Calculated properties

With r²SCAN, we obtain for CaCu2Si2 (I4/mmm) a formation enthalpy of -0.43 eV per atom.
With r²SCAN+rVV10, we obtain for Hf3PtS6Se2 (P3m1) a formation enthalpy of -1.48 eV per atom.
With TPSS, we obtain for LiCdPS4 (I-4) (remark: doubtful: it includes the strain energy of another functional's geometry) a formation enthalpy of -0.63 eV per atom.
With LDA, we obtain for CGe3Pb2Si2 (Cmm2) a formation enthalpy of 0.46 eV per atom.
Calculations on Cd2ZnO2Cl2 (C2/m) with r²SCAN yield a formation enthalpy of -1.32 eV per atom.
Calculations on NiPdSn2 (P4mm) with revTPSS (remark: doubtful: it includes the strain energy of another functional's geometry) yield a formation enthalpy of -0.30 eV per atom.
Calculations on O3TiV (R3c) with GGA-PBEsol (remark: not the ground state; doubtful) yield a formation enthalpy of -2.71 eV per atom.
With SevenNet-0 (machine-learned potential), we obtain for Co2YZn (Pmma) a formation enthalpy of -0.26 eV per atom.
With r²SCAN, we obtain for MnTiH6 (R-3m) a formation enthalpy of 0.11 eV per atom.
With LDA, we obtain for CuO7Y4 (C2/m) (remark: doubtful: it includes the strain energy of another functional's geometry) a formation enthalpy of -3.36 eV per atom.
Calculations on Co4Ga2MgV (P4/mmm) with MACE-MPA-0 (machine-learned potential) yield a formation enthalpy of -0.25 eV per atom.
With OFR2, we obtain for Li8Si (I4/mmm) a formation enthalpy of -0.09 eV per atom.
With GGA-PBEsol, we obtain for Nb3Si2 (P4/mbm) a formation enthalpy of -0.71 eV per atom.
With revTPSS, we obtain for Sc4FeAl3 (P4/mmm) (remark: doubtful: it includes the strain energy of another functional's geometry) a formation enthalpy of -0.39 eV per atom.
With GGA-PBEsol, we obtain for LuGeNO2 (Imma) a formation enthalpy of -1.86 eV per atom.
Calculations on Au3Mn2Ni (Cmmm) with PET-OMat-S (machine-learned potential) yield a formation enthalpy of -0.06 eV per atom.
Calculations on AsBa (P63/mmc) with PBEsol+D3 (remark: doubtful: it includes the strain energy of another functional's geometry) yield a formation enthalpy of -0.97 eV per atom.
With MACE-MPA-0 (machine-learned potential), we obtain for ordered Ba0.5Ca0.5Y2O4 (F-43m) a formation enthalpy of -3.44 eV per atom.
With r²SCAN+rVV10, we obtain for Ag4Co3Cu (P3m1) a formation enthalpy of 0.26 eV per atom.
Calculations on Fe2Nb3Ni (I4/mmm) with r²SCAN (remark: doubtful) yield a formation enthalpy of 0.04 eV per atom.
With LDA, we obtain for Bi2Ge2O7 (Fd-3m) (remark: doubtful: it includes the strain energy of another functional's geometry) a formation enthalpy of -1.77 eV per atom.
With MACE-MPA-0 (machine-learned potential), we obtain for Cu2MgO4Ti (I-4) a formation enthalpy of -1.96 eV per atom.
With GGA-PBEsol, we obtain for CoGeLa (I41md) a formation enthalpy of -0.56 eV per atom.
Calculations on Ir7Sn (Fm-3m) with SevenNet-0 (machine-learned potential) yield a formation enthalpy of 0.02 eV per atom.
Calculations on BaAl2HfO6 (I-42m) with LAK (remark: doubtful: it includes the strain energy of another functional's geometry) yield a formation enthalpy of -3.19 eV per atom.
With AM05, we obtain for LiMn3C (Pm-3m) (remark: doubtful: it includes the strain energy of another functional's geometry) a formation enthalpy of 0.17 eV per atom.
With SCAN, we obtain for B5Bi2PSb2 (I-4m2) (remark: doubtful: it includes the strain energy of another functional's geometry) a formation enthalpy of 0.53 eV per atom.
Calculations on P2Se3 (P-3m1) with r²SCAN (remark: doubtful: it includes the strain energy of another functional's geometry) yield a formation enthalpy of 0.10 eV per atom.
With MS-B86bl, we obtain for MoPt3 (Pmmn) a formation enthalpy of -0.33 eV per atom.
With MACE-MPA-0 (machine-learned potential), we obtain for CdO6Zn5 (P3m1) a formation enthalpy of -1.48 eV per atom.
With PET-OMat-S (machine-learned potential), we obtain for BaPt2SrZn3 (Cm) a formation enthalpy of -0.59 eV per atom.
With MACE-MPA-0 (machine-learned potential), we obtain for InAl5NSb5 (P3m1) a formation enthalpy of -0.04 eV per atom.